## CsUAuTe3 in Cmcm, (110) surface, 4.2 Å film
r²SCAN results
remark: doubtful: it includes the strain energy of another functional's geometry
γ_surf: 0.42 J m⁻²